Computed values

Q: What does HSE06 give for Ru2SiS4 (Fd-3m)?
A: The calculated lowest direct bandgap is 0.89 eV.

Task: estimate the r2SCAN+U+rVV10 result for potassium manganese iodide (K2MnI6) (P21/c).
Answer: crystal density 4.40 g/cm³